First-principles data

crystal, space group, theory, real part of the dielectric function at 633 nm, ε2 at 633 nm
La3Ru3Zn8, Immm, DFT (r2SCAN), -7.8, 20
SnSbP, Cm, r²SCAN+rVV10, 0.75, 31